First-principles data

compound	space group	functional	rigidity modulus [GPa]	Young's modulus E [GPa]
Cs2CuAl4Si2	I4/mmm	r2SCAN+rVV10	25	60
Hf2C	P-3m1	DFT (r2SCAN)	65	171